Relaxed structures from a DFT study of Ga on As's site at the Ga core of the perfect 60° dislocation in GaAs (F-43m)

They can include metastable forms and reference structures, such as a clean host or a free molecule. Learned potentials proposed many of the starting structures, and made any amorphous part.

The defect in the dipole's cell (As287Ga289, charge -2), relaxed in r2SCAN:
576
Lattice="18.9511 -19.7375 -0.8986 22.6495 19.7375 0.508 0 0 16.0337" pbc="T T T"
As 23.027 -3.703 -0.003
Ga 18.345 -2.877 -0.009
Ga 25.334 -2.86 -0.01
Ga 23.187 -6.166 0.132
As 16.108 -3.748 0.085
As 30.375 -3.432 0.136
As 20.632 -16.859 0.222
Ga 23.012 -16.026 0.214
As 23.184 -13.558 0.24
As 25.608 -10.274 0.226
Ga 20.926 -9.45 0.224
As 20.879 -6.988 0.16
As 27.969 -6.917 0.191
Ga 16.272 -6.188 0.226
Ga 30.317 -5.975 0.247
Ga 16.111 -16.037 0.287
As 16.272 -13.58 0.343
Ga 25.549 -12.764 0.251
Ga 18.572 -12.74 0.276
As 18.622 -10.283 0.274
Ga 27.956 -9.434 0.26
Ga 14.071 -9.469 0.398
As 14.016 -7.047 0.398
Ga 11.644 -3.012 0.422
As 11.139 -0.636 0.385
As 11.788 -10.268 0.529
Ga 32.966 -2.764 0.465
Ga 9.473 -6.364 0.631
As 7.16 -7.042 0.736
As 40.404 -0.428 0.677
Ga 36.025 0.417 0.696
As 9.47 -3.98 0.752
As 33.704 -0.398 0.824
Ga 5.163 -2.851 0.885
As 36.466 2.863 0.87
Ga 34.442 7.064 0.987
As 5.7 -0.434 1.082
Ga 8.127 0.333 1.072
Ga 1.174 0.441 1.06
As 8.818 2.745 1.14
Ga 32.12 4.044 1.062
As 32.124 6.422 1.101
As 29.889 3.187 1.205
As 11.316 6 1.245
Ga 27.579 7.069 1.237
Ga 29.815 10.286 1.176
Ga 30.505 0.843 1.284
Ga 11.359 3.451 1.261
As 25.329 6.177 1.34
Ga 13.655 6.922 1.319
As 13.661 9.439 1.267
As 27.525 9.495 1.263
Ga 25.327 13.598 1.347
Ga 25.484 3.725 1.376
As 18.413 6.147 1.399
Ga 20.721 6.979 1.395
As 20.673 9.441 1.375
Ga 16.01 10.264 1.352
Ga 22.977 10.28 1.352
As 16.068 12.743 1.363
As 23.026 12.739 1.387
Ga 18.421 13.562 1.404
As 25.496 16.05 1.429
As 14.451 -0.541 1.539
As 16.262 2.834 1.451
As 23.239 2.856 1.481
Ga 18.568 3.682 1.476
As 18.615 16.028 1.465
Ga 20.984 16.869 1.479
As 21.406 -0.435 1.719
As 28.402 -0.31 1.657
Ga 16.684 0.386 1.653
Ga 23.682 0.415 1.678
As 19.53 -3.712 2.017
As 26.629 -3.64 2.033
Ga 21.808 -2.878 1.969
Ga 28.976 -2.724 2.04
Ga 14.936 -2.925 2.071
Ga 19.525 -16.024 2.238
Ga 22.034 -12.732 2.246
As 22.094 -10.265 2.229
Ga 24.425 -9.446 2.219
As 17.425 -7.01 2.23
As 24.399 -6.97 2.15
Ga 19.704 -6.167 2.156
Ga 26.729 -6.12 2.167
As 17.194 -16.882 2.281
As 19.705 -13.563 2.273
As 29.121 -10.318 2.285
Ga 17.481 -9.458 2.283
As 31.483 -6.889 2.291
Ga 15.171 -12.733 2.361
As 15.198 -10.294 2.386
Ga 12.871 -6.256 2.421
As 12.752 -3.843 2.405
Ga 33.864 -6.129 2.463
As 34.024 -3.653 2.524
Ga 10.637 -9.511 2.556
As 10.614 -7.111 2.61
Ga 36.454 -2.865 2.587
As 36.991 -0.436 2.739
Ga 39.355 0.416 2.715
Ga 32.482 0.663 2.727
Ga 6.07 -6.198 2.764
Ga 8.457 -3.089 2.799
As 6.153 -3.767 2.865
Ga 35.431 3.773 2.885
As 33.153 3.044 2.987
As 35.533 6.205 2.96
As 9.044 -0.722 3.101
As 2.257 -0.409 3.059
Ga 4.636 0.439 3.085
As 5.196 2.866 3.114
Ga 7.646 3.621 3.14
Ga 30.983 7.142 3.125
Ga 28.764 3.918 3.201
As 7.757 6.113 3.161
As 28.708 6.33 3.247
Ga 10.139 6.892 3.228
As 30.96 9.542 3.169
Ga 12.492 10.323 3.248
As 12.672 2.706 3.303
As 14.885 6.119 3.347
Ga 24.174 6.999 3.348
As 24.116 9.453 3.347
Ga 26.393 10.317 3.277
As 26.421 12.753 3.334
Ga 13.149 0.236 3.422
As 26.605 2.917 3.406
Ga 14.997 3.635 3.414
As 21.892 6.157 3.402
Ga 17.217 6.959 3.394
As 17.188 9.432 3.363
Ga 19.514 10.263 3.382
As 19.572 12.729 3.405
Ga 21.9 13.566 3.403
As 19.781 2.855 3.503
Ga 22.059 3.698 3.469
As 22.091 16.026 3.472
Ga 24.423 16.894 3.452
Ga 27.143 0.507 3.604
As 17.916 -0.444 3.701
As 24.894 -0.417 3.725
Ga 20.182 0.408 3.681
As 23.034 -3.7 4.002
Ga 18.343 -2.879 3.997
Ga 25.345 -2.857 3.989
Ga 23.19 -6.164 4.138
As 16.105 -3.751 4.092
As 20.637 -16.858 4.235
Ga 23.015 -16.025 4.225
As 23.185 -13.557 4.25
As 25.608 -10.273 4.234
Ga 20.927 -9.45 4.231
As 20.881 -6.988 4.167
As 27.965 -6.917 4.198
Ga 16.27 -6.192 4.233
As 30.344 -3.431 4.151
Ga 16.105 -16.042 4.297
Ga 25.55 -12.764 4.259
Ga 18.571 -12.742 4.285
As 18.623 -10.284 4.281
Ga 27.956 -9.434 4.269
Ga 30.31 -5.979 4.259
As 16.268 -13.583 4.351
Ga 14.067 -9.478 4.405
As 14.013 -7.054 4.405
Ga 11.645 -3.009 4.431
As 11.139 -0.634 4.394
As 11.784 -10.287 4.534
Ga 32.876 -2.72 4.509
Ga 9.474 -6.36 4.641
As 7.159 -7.03 4.747
As 40.428 -0.438 4.708
Ga 35.864 0.444 4.726
As 9.471 -3.978 4.761
As 33.437 -0.287 4.759
Ga 5.161 -2.852 4.896
As 36.444 2.867 4.871
Ga 32.153 3.954 5.02
Ga 34.44 7.041 4.985
As 5.695 -0.434 5.095
Ga 8.124 0.333 5.083
Ga 1.19 0.442 5.078
As 8.817 2.744 5.149
As 32.13 6.353 5.086
As 29.903 3.137 5.18
Ga 27.55 7.113 5.246
Ga 29.809 10.301 5.19
Ga 11.359 3.451 5.269
As 11.316 6.001 5.253
Ga 13.656 6.922 5.327
As 13.661 9.441 5.275
As 27.513 9.527 5.274
Ga 25.453 3.734 5.402
As 18.417 6.145 5.411
As 25.317 6.186 5.354
Ga 20.724 6.979 5.406
As 20.675 9.442 5.387
Ga 16.01 10.264 5.358
Ga 22.98 10.28 5.362
As 16.07 12.747 5.371
As 23.026 12.739 5.399
Ga 18.427 13.556 5.416
Ga 25.328 13.594 5.36
As 25.494 16.047 5.443
As 14.455 -0.541 5.547
As 16.265 2.833 5.46
As 23.216 2.858 5.493
Ga 18.573 3.68 5.487
As 18.621 16.018 5.487
Ga 20.991 16.862 5.492
As 21.385 -0.441 5.724
As 28.294 -0.362 5.706
Ga 16.69 0.385 5.661
Ga 23.648 0.417 5.68
As 19.527 -3.715 6.022
As 26.616 -3.654 6.044
Ga 21.805 -2.882 5.973
Ga 14.937 -2.927 6.079
Ga 28.968 -2.77 6.089
Ga 30.262 0.923 6.083
Ga 19.516 -16.026 6.246
As 22.091 -10.269 6.238
Ga 24.422 -9.452 6.228
As 17.423 -7.013 6.237
As 24.393 -6.976 6.159
Ga 19.701 -6.17 6.162
Ga 26.723 -6.133 6.178
As 17.182 -16.886 6.29
As 19.701 -13.566 6.282
Ga 22.03 -12.735 6.254
As 29.12 -10.319 6.293
Ga 17.479 -9.461 6.29
As 31.48 -6.89 6.299
Ga 15.17 -12.734 6.37
As 15.196 -10.295 6.394
Ga 12.871 -6.259 6.427
As 12.753 -3.845 6.413
Ga 33.859 -6.121 6.465
As 34.011 -3.64 6.518
Ga 10.638 -9.516 6.56
As 10.614 -7.116 6.616
Ga 36.441 -2.86 6.595
As 36.932 -0.425 6.727
Ga 39.316 0.415 6.709
Ga 6.071 -6.199 6.778
Ga 8.459 -3.089 6.808
As 6.156 -3.768 6.874
Ga 32.554 0.717 6.851
Ga 35.449 3.777 6.902
As 33.158 3.082 7.017
As 35.53 6.207 6.971
As 9.048 -0.723 7.108
As 2.25 -0.409 7.083
Ga 4.632 0.439 7.101
As 5.193 2.865 7.126
Ga 7.645 3.62 7.149
Ga 30.994 7.122 7.107
Ga 28.748 3.959 7.162
As 7.756 6.112 7.169
As 28.701 6.358 7.23
Ga 10.138 6.891 7.236
As 30.963 9.527 7.165
As 12.673 2.705 7.31
Ga 12.491 10.321 7.256
Ga 26.393 10.315 7.302
As 26.423 12.751 7.349
Ga 13.152 0.235 7.429
As 26.605 2.911 7.406
Ga 14.998 3.633 7.421
As 14.885 6.118 7.354
As 21.893 6.154 7.416
Ga 17.216 6.961 7.401
Ga 24.173 7 7.367
As 17.185 9.437 7.372
As 24.116 9.453 7.361
Ga 19.513 10.265 7.393
As 19.569 12.732 7.422
Ga 21.897 13.567 7.415
As 19.781 2.853 7.519
Ga 22.059 3.696 7.491
As 22.084 16.027 7.493
Ga 24.418 16.894 7.465
As 17.916 -0.445 7.713
As 24.82 -0.437 7.737
Ga 20.184 0.406 7.698
Ga 27.043 0.48 7.653
As 23.018 -3.711 8.009
Ga 18.345 -2.88 8.006
Ga 25.326 -2.873 8.001
Ga 23.181 -6.174 8.146
As 16.107 -3.751 8.101
As 20.621 -16.861 8.246
Ga 23.005 -16.028 8.234
As 25.604 -10.278 8.243
Ga 20.922 -9.455 8.24
As 20.874 -6.994 8.175
As 27.959 -6.926 8.209
Ga 16.27 -6.192 8.242
As 30.344 -3.448 8.173
Ga 16.097 -16.045 8.311
As 23.179 -13.561 8.258
Ga 25.546 -12.768 8.268
Ga 18.566 -12.745 8.294
As 18.618 -10.287 8.29
Ga 27.953 -9.442 8.279
Ga 30.305 -5.995 8.274
As 16.264 -13.586 8.36
Ga 14.067 -9.477 8.414
As 14.013 -7.053 8.414
Ga 11.645 -3.013 8.439
As 11.142 -0.637 8.401
As 11.784 -10.283 8.541
Ga 32.894 -2.755 8.536
Ga 9.474 -6.366 8.649
As 40.362 -0.425 8.728
As 7.162 -7.046 8.754
As 9.471 -3.982 8.769
As 33.473 -0.336 8.808
Ga 35.88 0.421 8.772
Ga 5.165 -2.851 8.904
As 36.442 2.856 8.888
Ga 32.129 3.985 9.048
Ga 34.438 7.046 8.996
As 5.706 -0.436 9.1
Ga 8.131 0.333 9.089
Ga 1.149 0.441 9.091
As 29.864 3.2 9.147
As 32.123 6.376 9.093
As 8.82 2.745 9.157
Ga 29.817 10.281 9.196
Ga 11.36 3.451 9.276
As 11.317 6 9.26
Ga 13.657 6.92 9.334
Ga 27.57 7.078 9.274
As 13.661 9.438 9.281
As 27.523 9.501 9.289
Ga 25.481 3.727 9.425
As 18.414 6.145 9.418
As 25.325 6.178 9.368
Ga 20.721 6.977 9.416
As 20.674 9.439 9.395
Ga 16.006 10.274 9.365
Ga 22.978 10.278 9.373
As 23.028 12.736 9.406
As 16.059 12.76 9.38
Ga 18.415 13.572 9.428
Ga 25.328 13.596 9.368
As 25.499 16.047 9.448
As 16.262 2.832 9.469
As 23.235 2.857 9.51
Ga 18.569 3.68 9.498
As 18.59 16.04 9.512
Ga 20.964 16.871 9.505
As 14.453 -0.543 9.556
As 21.386 -0.441 9.747
As 28.263 -0.379 9.687
Ga 16.687 0.384 9.671
Ga 23.651 0.415 9.721
Ga 30.258 0.921 9.804
As 19.527 -3.716 10.033
Ga 21.805 -2.883 9.987
As 26.595 -3.667 10.051
Ga 14.937 -2.928 10.088
Ga 28.942 -2.794 10.094
As 22.085 -10.274 10.246
Ga 24.416 -9.459 10.237
As 17.421 -7.014 10.247
As 24.384 -6.984 10.167
Ga 19.7 -6.171 10.172
Ga 26.713 -6.145 10.187
As 17.162 -16.891 10.31
Ga 19.5 -16.031 10.258
As 19.693 -13.57 10.292
Ga 22.024 -12.74 10.263
As 29.117 -10.326 10.302
Ga 17.477 -9.462 10.299
As 31.477 -6.905 10.309
Ga 15.162 -12.738 10.378
As 15.193 -10.298 10.402
Ga 12.871 -6.261 10.437
As 12.753 -3.847 10.421
Ga 33.85 -6.104 10.48
Ga 10.639 -9.519 10.571
As 10.615 -7.119 10.625
As 33.962 -3.63 10.588
Ga 36.389 -2.831 10.623
Ga 6.073 -6.201 10.781
Ga 8.459 -3.09 10.816
As 36.824 -0.39 10.843
Ga 39.24 0.413 10.75
Ga 32.407 0.685 10.836
As 6.157 -3.77 10.881
Ga 35.422 3.765 10.914
As 33.133 3.048 11.006
As 35.523 6.199 10.978
As 9.048 -0.723 11.117
As 2.26 -0.413 11.071
Ga 4.637 0.438 11.098
As 5.195 2.865 11.131
Ga 31.001 7.113 11.134
Ga 7.645 3.619 11.155
Ga 28.808 3.895 11.236
As 7.755 6.109 11.177
Ga 10.137 6.888 11.244
As 30.966 9.519 11.181
As 12.672 2.705 11.319
As 28.723 6.31 11.262
Ga 12.49 10.314 11.262
Ga 26.394 10.315 11.304
Ga 13.151 0.235 11.438
As 26.638 2.894 11.43
Ga 14.996 3.634 11.431
As 14.883 6.119 11.363
As 21.892 6.155 11.424
Ga 17.214 6.961 11.408
Ga 24.174 6.999 11.376
As 17.184 9.436 11.375
As 24.117 9.452 11.368
Ga 19.512 10.264 11.397
As 19.571 12.728 11.42
As 26.423 12.751 11.355
Ga 21.898 13.565 11.418
As 19.782 2.855 11.526
Ga 22.062 3.697 11.5
As 22.09 16.023 11.486
Ga 24.422 16.891 11.467
As 17.91 -0.445 11.723
Ga 20.175 0.407 11.71
Ga 27.12 0.464 11.697
As 24.869 -0.43 11.764
As 23.024 -3.708 12.022
Ga 18.343 -2.88 12.016
Ga 25.333 -2.87 12.019
As 16.105 -3.752 12.11
As 20.63 -16.861 12.247
Ga 23.008 -16.029 12.238
Ga 20.922 -9.453 12.249
As 20.875 -6.992 12.185
As 27.939 -6.953 12.217
Ga 23.184 -6.171 12.157
As 30.286 -3.523 12.161
Ga 16.075 -16.036 12.324
As 23.178 -13.564 12.265
Ga 25.542 -12.774 12.276
Ga 18.562 -12.743 12.304
As 18.618 -10.285 12.299
As 25.596 -10.288 12.251
Ga 27.941 -9.457 12.287
Ga 16.269 -6.193 12.251
Ga 30.275 -6.031 12.272
As 16.259 -13.58 12.372
Ga 14.067 -9.479 12.423
As 14.013 -7.054 12.423
Ga 11.646 -3.012 12.447
As 11.141 -0.637 12.41
As 11.785 -10.287 12.552
Ga 32.737 -2.641 12.555
Ga 9.475 -6.363 12.656
As 40.419 -0.438 12.694
As 7.161 -7.04 12.761
As 9.472 -3.98 12.777
Ga 5.163 -2.853 12.91
Ga 35.577 0.506 12.859
As 36.418 2.871 12.913
Ga 33.131 -0.255 12.973
Ga 34.444 7.041 13.009
As 5.7 -0.435 13.106
Ga 8.126 0.332 13.097
Ga 1.181 0.44 13.078
Ga 32.168 3.952 13.069
As 32.138 6.349 13.114
As 8.818 2.744 13.165
As 29.953 3.067 13.202
Ga 29.815 10.29 13.202
Ga 11.358 3.451 13.285
As 11.315 6 13.27
Ga 13.654 6.922 13.344
Ga 27.568 7.088 13.271
As 13.659 9.439 13.292
As 27.522 9.508 13.29
Ga 30.66 0.723 13.44
Ga 25.486 3.723 13.426
As 18.414 6.148 13.426
As 25.327 6.177 13.371
Ga 20.721 6.979 13.423
As 20.673 9.442 13.402
Ga 16.007 10.268 13.369
Ga 22.978 10.28 13.379
As 16.067 12.748 13.378
As 23.026 12.738 13.413
Ga 18.422 13.561 13.426
Ga 25.328 13.594 13.376
As 16.262 2.834 13.478
As 23.238 2.857 13.514
Ga 18.569 3.682 13.505
As 18.613 16.022 13.487
As 25.496 16.046 13.456
Ga 20.981 16.861 13.499
As 14.453 -0.541 13.565
As 28.473 -0.357 13.684
Ga 16.686 0.386 13.681
Ga 23.652 0.413 13.724
As 21.387 -0.44 13.751
As 19.527 -3.715 14.042
Ga 21.806 -2.881 13.996
As 26.607 -3.657 14.07
Ga 14.937 -2.926 14.097
Ga 28.958 -2.786 14.084
Ga 24.42 -9.454 14.246
As 24.39 -6.978 14.178
Ga 19.701 -6.17 14.181
Ga 26.72 -6.136 14.197
As 17.186 -16.884 14.3
Ga 19.516 -16.026 14.259
As 19.701 -13.565 14.297
Ga 22.029 -12.736 14.271
As 22.089 -10.269 14.255
As 29.119 -10.323 14.311
Ga 17.477 -9.461 14.309
As 17.422 -7.013 14.256
As 31.483 -6.897 14.313
Ga 15.16 -12.737 14.392
As 15.194 -10.297 14.414
Ga 12.871 -6.259 14.445
As 12.753 -3.845 14.43
Ga 33.871 -6.128 14.483
As 34.025 -3.667 14.482
Ga 10.639 -9.516 14.578
As 10.614 -7.116 14.633
Ga 36.44 -2.854 14.596
As 36.969 -0.418 14.67
Ga 39.332 0.415 14.696
Ga 6.072 -6.201 14.79
Ga 8.458 -3.09 14.824
As 6.155 -3.769 14.889
Ga 35.411 3.768 14.939
As 35.519 6.202 15.002
As 9.046 -0.723 15.125
As 2.255 -0.409 15.082
Ga 4.634 0.438 15.109
As 5.194 2.865 15.138
As 33.114 3.068 15.1
Ga 30.993 7.122 15.131
Ga 7.645 3.619 15.165
Ga 28.822 3.887 15.221
As 7.755 6.11 15.186
As 28.721 6.305 15.241
As 30.964 9.527 15.182
As 12.671 2.706 15.327
Ga 10.137 6.889 15.254
Ga 12.491 10.322 15.275
Ga 26.396 10.311 15.312
Ga 13.148 0.236 15.447
Ga 32.238 0.759 15.354
As 26.648 2.891 15.418
Ga 14.995 3.635 15.439
As 14.883 6.119 15.372
As 21.894 6.156 15.43
Ga 17.214 6.963 15.416
Ga 24.176 7 15.379
As 17.183 9.438 15.385
As 24.118 9.453 15.374
Ga 19.511 10.265 15.406
As 19.569 12.73 15.429
As 26.424 12.748 15.363
Ga 21.896 13.567 15.428
As 19.783 2.856 15.532
Ga 22.063 3.697 15.502
As 22.088 16.026 15.496
Ga 24.42 16.895 15.475
Ga 27.173 0.463 15.647
As 17.916 -0.443 15.732
As 24.902 -0.42 15.737
Ga 20.182 0.408 15.717
